Computed values

r²SCAN predicts that an O monovacancy neighboring a H interstitial defect in IGZO (InGaZnO₄) (space group P2/m) (Ga and Zn ordered in rows, charge +1, on the O site with 2 Ga at 1.88 to 2.15 Å and 2 Zn at 1.97 Å) (remark: such values missed their lab check) has an initial-state O 1s binding-energy shift from the perfect crystal (one atom 2.5 Å from the defect's centre) of 0.81 eV, an initial-state O 1s binding-energy shift from the perfect crystal (mean over 2 atoms 2.7 Å from the defect's centre) of 0.86 eV, an initial-state O 1s binding-energy shift from the perfect crystal (one atom 2.8 Å from the defect's centre) of 0.36 eV, an initial-state O 1s binding-energy shift from the perfect crystal (mean over 2 atoms 2.9 Å from the defect's centre) of 0.40 eV, an initial-state O 1s binding-energy shift from the perfect crystal (mean over 2 atoms 3.2 Å from the defect's centre) of 0.37 eV and an initial-state O 1s binding-energy shift from the perfect crystal (mean over 2 atoms 3.3 Å from the defect's centre) of 0.38 eV.